First-principles data

## Ta5Re2Pt2 (I4/mmm)
DFT-r2SCAN results
formation enthalpy: -0.5 eV/atom

## CO2 (carbon dioxide) (Pa-3, #205)
r²SCAN+rVV10 results
formation enthalpy: -1.4 eV/atom

## InP (indium monophosphide) (P42/mnm, #136)
r²SCAN+rVV10 results
formation enthalpy: -0.3 eV/atom
observed: InP (F-43m): formation enthalpy -88.7 kJ/mol (298 K)

## BaZr4N6 (Cmcm)
DFT-r2SCAN results
formation enthalpy: -1.7 eV/atom

## GeMg3S4 (Pm-3m, #221)
r²SCAN+rVV10 results
formation enthalpy: -1.3 eV/atom

## N3Sc2Ti2 (C2/m, #12)
DFT-r2SCAN results
formation enthalpy: -1.8 eV/atom

## Cd2Cu3Ga (R-3m, #166)
DFT-r2SCAN results
formation enthalpy: -0.1 eV/atom

## BaBe2Sb2 (P-3m1, #164)
r²SCAN+rVV10 results
formation enthalpy: -0.4 eV/atom

## BN (boron nitride) (P-3c1, #165)
r²SCAN+D4 results
formation enthalpy: -1.4 eV/atom
observed: BN (phase not stated): formation enthalpy -251 kJ/mol (298 K, fluorine bomb calorimetry)

## ZnAl2SiAs4 (Pmn21)
DFT-HSE06 results
formation enthalpy: -0.4 eV/atom

## LiCaLuMg3N4 (Pm)
DFT-r2SCAN results
formation enthalpy: -1.1 eV/atom

## CdAl2SiP4 (Pc)
DFT-r2SCAN results
formation enthalpy: -0.5 eV/atom

## CaCu5-type LaNi5 (P6/mmm)
DFT-r2SCAN results
formation enthalpy: -0.2 eV/atom
observed: formation enthalpy -158.9 kJ/mol (298 K)

## VO2F·H2O (Pc, #7)
r²SCAN+D4 results
formation enthalpy: -2.0 eV/atom

## Ba2GeO4 (dibarium germanate) (Pnma, #62)
DFT-r2SCAN results
formation enthalpy: -2.7 eV/atom

## Cd(NH3)F2 (R3m)
DFT-r2SCAN results
formation enthalpy: -1.2 eV/atom

## KBa7Ni9Ru3Zn4GeAs15 (Pmm2)
DFT-r2SCAN results
formation enthalpy: -0.7 eV/atom

## antipolar orthorhombic zirconium(IV) oxide
DFT-r2SCAN results
formation enthalpy: -3.7 eV/atom
observed: ZrO2 (monoclinic, P21/c): formation enthalpy -1080 kJ/mol (298 K)

## ZrSi (zirconium monosilicide) (Cmmm, #65)
DFT-r2SCAN results
formation enthalpy: -0.7 eV/atom
observed: ZrSi (orthorhombic): formation enthalpy -35.4 kcal/mol

## GaMn2Nb (Fm-3m, #225)
OFR2 results
formation enthalpy: -0.2 eV/atom

## Ge4InN7Sr (P31c, #159), spin polarisation off
DFT-r2SCAN results
formation enthalpy: -0.4 eV/atom

## AgTaO3 (C2/m)
DFT-HSE06 results
formation enthalpy: -2.1 eV/atom

## MgCd4Be3Te8 (P-4)
r²SCAN+rVV10 results
formation enthalpy: -0.5 eV/atom

## Ba5Ta4O14 (Amm2)
DFT-r2SCAN results
formation enthalpy: -3.2 eV/atom

## NiPd5Zn2 (Pmmm, #47)
DFT-r2SCAN results
formation enthalpy: -0.3 eV/atom

## Ge4Mn3NiO16 (Immm, #71)
r²SCAN+U results
formation enthalpy: -1.7 eV/atom

## cubic caesium potassium antimonide
HSE06+D3 results
formation enthalpy: -0.6 eV/atom

## RbC6 (P6/mmm)
DFT-r2SCAN results
formation enthalpy: 0.0 eV/atom

## KInH4 (Pnma)
DFT-r2SCAN results
formation enthalpy: -0.1 eV/atom

## SrNbO3 (C2221)
DFT-r2SCAN results
formation enthalpy: -3.0 eV/atom

## Al3CdGa32N36 (P3, #143)
DFT-r2SCAN results
formation enthalpy: -0.7 eV/atom

## N4ThZr2 (Pnma, #62)
DFT-HSE06 results
formation enthalpy: -1.7 eV/atom